Calculated properties

crystal & system & method & remark & q$_{Bader}$(attacked Hf) [e] & Bader effective charge of the departing O atom [e] \\
\hline
amorphous phase of HfSiO$_4$ & reaction Hf-O + NH3 → Hf-NH2 + H-O of one molecule with one Hf-O bond, unreacted host alone, one representative scissile bond (2.16 Å), target Hf centre bound to 7 O, leaving-group O bound to 3 Hf at 90° and 147° to the scissile bond & r2SCAN+rVV10 & a learned potential made the glass & 2.64 & -1.32 \\